Calculations on the reaction Hf(NEtMe)4 → Hf(NEtMe)3* + NEtMe* (opening one of the surface's Si-N bonds; Hf(NEtMe)4 = tetrakis(ethylmethylamido)hafnium) on amorphous Si3N4 with 4.3 F and 4.3 NH per nm² (1.16 nm² cell) with r2SCAN+rVV10 (remark: crowded by its periodic images; one patch of a glass that a learned potential made; the slab has a lower form) yield a Hf–N separation at the saddle point for the bond that forms of 2.15 angstrom, a N–Si separation at the saddle point for the bond that forms of 1.81 angstrom, a dTS(Hf–N) of the bond cleaved in the reaction of 2.64 angstrom, a dTS(N–Si) of the bond cleaved in the reaction of 2.61 angstrom and a lower bound on ν_imag of the transition state of 72 1/cm.
Calculations on the reaction Hf(NMe2)4 → Hf(NMe2)3* + NMe2* (Hf(NMe2)4 = tetrakis(dimethylamido)hafnium) on bare cubic TaN(100), distorted (1.54 nm² cell) with r2SCAN+rVV10 (remark: a structure isn't fully relaxed; the ideal slab's distortion is peculiar to this cell) yield a dTS(Hf–N) of the bond cleaved in the reaction of 3.63 angstrom and a lower bound on ν_imag of the transition state of 116 1/cm.